Calculated properties

VPt3 [Pm-3m, No. 221] (biaxially strained by -1.5% in the (111) plane, cell otherwise fixed) was studied in r2SCAN (remark: doubtful), where its Fermi velocity averaged over the Fermi surface equals 3.142 10⁵ m/s.
Within PW91, PtCu [P-6m2, No. 187] is found to have a Fermi velocity averaged over the Fermi surface of 7.469 10⁵ m/s and a total energy with respect to the Cmmm structure of -39.21 meV/atom.
Within PBE, TiVSi2 [Cmmm, No. 65] (at p = 8 GPa) (remark: doubtful) is found to have a Fermi velocity averaged over the Fermi surface of 3.316 10⁵ m/s.
PdCuIn [P3m1, No. 156] was studied in PBE (remark: doubtful), where its Fermi velocity averaged over the Fermi surface equals 8.393 10⁵ m/s.
Within PBE, PtAg3 [Pm-3m, No. 221] is found to have a Fermi velocity averaged over the Fermi surface of 8.431 10⁵ m/s, a direction-averaged ω_p of 6.778 eV and a ⟨ρλ⟩ (orientational average) of 10.62 10⁻¹⁶ Ω m².
Within PBE+D3(BJ), AgGaOSe [Pmm2, No. 25] (at p = 2 GPa) (remark: doubtful) is found to have a Fermi velocity averaged over the Fermi surface of 6.018 10⁵ m/s.
Within PBEsol, Cu3Au-type AuAg3 is found to have a Fermi velocity averaged over the Fermi surface of 11.13 10⁵ m/s.
α′-Ag3In [Pm-3m, No. 221] (at p = 15 GPa) was studied in PBEsol, where its Fermi velocity averaged over the Fermi surface equals 13.17 10⁵ m/s, its direction-averaged ω_p equals 8.899 eV and its ⟨ρλ⟩ (orientational average) equals 8.479 10⁻¹⁶ Ω m².
Within PW91, WGeNi [I4mm, No. 107] is found to have a Fermi velocity averaged over the Fermi surface of 3.007 10⁵ m/s.
Within revPBE, gamma′-TiNi3 is found to have a Fermi velocity averaged over the Fermi surface of 2.468 10⁵ m/s.
L12 HfAl3 [Pm-3m, No. 221] was studied in r2SCAN (remark: doubtful), where its Fermi velocity averaged over the Fermi surface equals 8.004 10⁵ m/s.
Within PW91, V2SiGe [Pmmm] (remark: doubtful) is found to have a Fermi velocity averaged over the Fermi surface of 4.001 10⁵ m/s.
EuGeP2 [P3m1, No. 156] was studied in r2SCAN, where its Fermi velocity averaged over the Fermi surface equals 1.559 10⁵ m/s and its maximum local spin moment equals 6.416 μ_B.
Within PBE, ZrN [P63/mmc, No. 194] (-0.5% (0001) biaxial strain) (remark: doubtful) is found to have a Fermi velocity averaged over the Fermi surface of 4.617 10⁵ m/s.
Pb2CGe [P-4m2] was studied in PBE+D3(BJ) (remark: doubtful), where its Fermi velocity averaged over the Fermi surface equals 4.341 10⁵ m/s.
Within PBE, CaAl2 [I4/mmm, No. 139] (cell parameters taken from CaCd2) is found to have a Fermi velocity averaged over the Fermi surface of 8.450 10⁵ m/s.
LaSi2 [P6/mmm, No. 191] was studied in r2SCAN (remark: doubtful), where its Fermi velocity averaged over the Fermi surface equals 5.584 10⁵ m/s.
L11 NiCu [R-3m] (+2% biaxial strain in the (0001) plane) was studied in PBE, where its Fermi velocity averaged over the Fermi surface equals 3.378 10⁵ m/s and its maximum local spin moment equals 0.171 μ_B.
NiAs-type CrSb [P63/mmc] (at 7.5 GPa) was studied in PBE (remark: doubtful), where its Fermi velocity averaged over the Fermi surface equals 4.163 10⁵ m/s.
Within PBEsol, La2AgPb [P4/mmm, No. 123] (at p = 6 GPa) is found to have a Fermi velocity averaged over the Fermi surface of 3.710 10⁵ m/s.
half-Heusler ErNiSb [F-43m, No. 216] (biaxially strained by -2.25% in the (001) plane, cell otherwise fixed) was studied in LDA, where its Fermi velocity averaged over the Fermi surface equals 0.430 10⁵ m/s, its near-E_F spin polarization equals -93.94 % and its maximum local spin moment equals 2.595 μ_B.
rock-salt PaN was studied in r2SCAN (remark: doubtful), where its Fermi velocity averaged over the Fermi surface equals 3.789 10⁵ m/s.
Within PBEsol, HfMoN2 [P-3m1, No. 164] (uniaxial [1-100] strain of +0.75%) (remark: doubtful) is found to have a Fermi velocity averaged over the Fermi surface of 3.714 10⁵ m/s.
Within LDA, TlInNP [R3m, No. 160] (at p = 6 GPa) (remark: doubtful) is found to have a Fermi velocity averaged over the Fermi surface of 4.234 10⁵ m/s.